- Pd₆Si (Cmcm), (112) surface plane: r2SCAN meta-GGA surface energy γ 1.56 J m-2
- Tb5SnTe5 (C2/m), (20-1) surface: r2SCAN+rVV10 surface energy γ 0.65 J m-2
- Cd₃SrO₄ (Imm2), (001) surface plane: r2SCAN meta-GGA surface energy γ 0.75 J m-2
- Ga₅Pd₃Er₂ (Cmc2₁), (011) surface plane: r2SCAN meta-GGA surface energy γ 1.34 J m-2
- Rh₆Ba₅O₁₈ (Im3̄), (110) surface plane: r2SCAN meta-GGA (remark: perhaps lowered by a distortion) surface energy γ 0.72 J m-2
- sigma-phase AlTa₂, (001) surface plane: r2SCAN meta-GGA surface energy γ 2.48 J m-2
- Al₂InKTe₄ (I422), (110) surface plane: r2SCAN meta-GGA surface energy γ 0.14 J m-2
- InAuTi₆ (Pm3̄), (211) surface plane: DFT (PBEsol) surface energy γ 2.15 J m-2